First-principles data

Ga<sub>0.75</sub>Sc<sub>0.25</sub>N:O in the held-flat layered hexagonal structure, O on 12.5% of anion sites, compensating cation vacancies on 4.17% of cation sites, stress-free, one quasi-random Ga34Sc12N42O6 cell; PBEsol (remark: not checked against measurements); energy referenced to the wurtzite polymorph: 219.8 meV per formula unit
layered hexagonal Zn<sub>0.67</sub>Mg<sub>0.33</sub>O, held flat, with Sn substituted on 2.08% of cation sites and 2.08% of cation sites left vacant for charge compensation, stress-free, one quasi-random Zn30Mg16SnO48 cell; LDA (remark: not checked against measurements); energy referenced to the wurtzite polymorph: 19.9 meV per formula unit
layered hexagonal phase of GaN with a scandium cation fraction of 50%, constrained to stay flat, stress-free, one quasi-random Ga24Sc24N48 cell; HSE06 on r²SCAN+rVV10 geometries (remark: not checked against measurements); energy referenced to the wurtzite polymorph: 87.9 meV per formula unit
Al<sub>0.67</sub>Sc<sub>0.33</sub>N:O in the held-flat layered hexagonal structure, O on 6.25% of anion sites, compensating cation vacancies on 2.08% of cation sites, stress-free, one quasi-random Al31Sc16N45O3 cell; HSE06 on r²SCAN+rVV10 geometries (remark: not checked against measurements); energy referenced to the wurtzite polymorph: 87.1 meV per formula unit
zb-Al<sub>0.75</sub>Sc<sub>0.25</sub>N supercell with Be substituted at 12.5% of the cation positions and 4.17% of the N positions emptied to compensate, stress-free, one quasi-random Al30Sc12Be6N46 cell; PBEsol (remark: not checked against measurements); energy referenced to the wurtzite polymorph: 77.4 meV per formula unit
Lu-doped zinc-blende Al<sub>0.83</sub>Sc<sub>0.17</sub>N (2.08% of cations replaced), stress-free, one quasi-random Al39Sc8LuN48 cell; r2SCAN (remark: not checked against measurements); energy referenced to the wurtzite polymorph: 76.0 meV per formula unit
zb-GaN:Mg,Ta with Mg on 33.3% and Ta on 16.7% of cation sites, stress-free, one quasi-random Ga24Mg16Ta8N48 cell; HSE06 on r²SCAN+rVV10 geometries (remark: not checked against measurements); energy referenced to the wurtzite polymorph: 67.9 meV per formula unit
Ga-doped zinc-blende Al<sub>0.67</sub>Sc<sub>0.33</sub>N (25% of cations replaced), stress-free, one quasi-random Al20Sc16Ga12N48 cell; LDA (remark: not checked against measurements); energy referenced to the wurtzite polymorph: 82.2 meV per formula unit
zinc blende GaN with Er on 41.7% of the cation sites, stress-free, one quasi-random Ga28Er20N48 cell; r²SCAN+rVV10 (remark: not checked against measurements); energy referenced to the wurtzite polymorph: 78.7 meV per formula unit
strontium-doped ZnO, rocksalt phase, doping level 4.17% of cation sites, stress-free, one quasi-random Zn46Sr2O48 cell; PBEsol (remark: the same calculation in r2SCAN+rVV10 missed its lab check); energy referenced to the wurtzite polymorph: 223.1 meV per formula unit
B1-phase AlN with Mg occupying 4.17% and Si occupying 4.17% of cation sites, stress-free, one quasi-random Al44Mg2Si2N48 cell; PBEsol (remark: the same calculation in r2SCAN+rVV10 missed its lab check); energy referenced to the wurtzite polymorph: 222.3 meV per formula unit
layered hexagonal phase of AlN with a boron cation fraction of 2.08%, constrained to stay flat, stress-free, one quasi-random Al47BN48 cell; r2SCAN (remark: not checked against measurements); energy referenced to the wurtzite polymorph: 246.2 meV per formula unit
rock salt AlN with Sr on 4.17% of the cation sites and Sn on 4.17% of the cation sites, stress-free, one quasi-random Al44Sr2Sn2N48 cell; HSE06 on r²SCAN+rVV10 geometries (remark: the same calculation in r2SCAN+rVV10 missed its lab check); energy referenced to the wurtzite polymorph: 399.6 meV per formula unit
ytterbium-doped AlN, rocksalt phase, doping level 16.7% of cation sites, stress-free, one quasi-random Al40Yb8N48 cell; r2SCAN (remark: the same calculation in r2SCAN+rVV10 missed its lab check); energy referenced to the wurtzite polymorph: 370.9 meV per formula unit
Al<sub>0.67</sub>Sc<sub>0.33</sub>N:Mg (layered hexagonal, planarity enforced, Mg = 18.8% of cations, compensating V_N = 6.25% of N sites), stress-free, one quasi-random Al23Sc16Mg9N45 cell; r²SCAN+rVV10 (remark: not checked against measurements); energy referenced to the wurtzite polymorph: -27.6 meV per formula unit
layered hexagonal phase of Al<sub>0.67</sub>Sc<sub>0.33</sub>N with a gallium cation fraction of 16.7%, constrained to stay flat, stress-free, one quasi-random Al24Sc16Ga8N48 cell; HSE06 on r²SCAN+rVV10 geometries (remark: not checked against measurements); energy referenced to the wurtzite polymorph: 121.2 meV per formula unit
Ga-doped zinc-blende Al<sub>0.75</sub>Sc<sub>0.25</sub>N (25% of cations replaced), stress-free, one quasi-random Al24Sc12Ga12N48 cell; r2SCAN (remark: not checked against measurements); energy referenced to the wurtzite polymorph: 83.6 meV per formula unit
layered hexagonal Al<sub>0.75</sub>Sc<sub>0.25</sub>N, held flat, with Ge substituted on 6.25% of cation sites and 2.08% of cation sites left vacant for charge compensation, stress-free, one quasi-random Al32Sc12Ge3N48 cell; LDA (remark: not checked against measurements); energy referenced to the wurtzite polymorph: 93.0 meV per formula unit
zb-AlN:Zn,Hf with Zn on 8.33% and Hf on 8.33% of cation sites, stress-free, one quasi-random Al40Zn4Hf4N48 cell; PBEsol (remark: not checked against measurements); energy referenced to the wurtzite polymorph: 34.4 meV per formula unit
B1-phase ZnO with Li occupying 4.17% and In occupying 4.17% of cation sites, stress-free, one quasi-random Zn44Li2In2O48 cell; r²SCAN+rVV10 (remark: this method missed its lab check); energy referenced to the wurtzite polymorph: 116.4 meV per formula unit
layered hexagonal phase of Al<sub>0.67</sub>Sc<sub>0.33</sub>N with an indium cation fraction of 12.5%, constrained to stay flat, stress-free, one quasi-random Al26Sc16In6N48 cell; LDA (remark: not checked against measurements); energy referenced to the wurtzite polymorph: 70.5 meV per formula unit
layered hexagonal phase of Ga<sub>0.75</sub>Sc<sub>0.25</sub>N with an indium cation fraction of 2.08%, constrained to stay flat, stress-free, one quasi-random Ga35Sc12InN48 cell; PBEsol (remark: not checked against measurements); energy referenced to the wurtzite polymorph: 248.3 meV per formula unit
zinc blende GaN with O on 12.5% of the anion sites and compensating vacancies on 4.17% of the cation sites, stress-free, Ga46N42O6 cell; LDA (remark: not checked against measurements); energy referenced to the wurtzite polymorph: 20.0 meV per formula unit
B1-phase Al<sub>0.67</sub>Sc<sub>0.33</sub>N with Mg occupying 2.08% and Hf occupying 2.08% of cation sites, stress-free, one quasi-random Al30Sc16HfMgN48 cell; LDA (remark: the same calculation in r2SCAN+rVV10 missed its lab check); energy referenced to the wurtzite polymorph: -4.8 meV per formula unit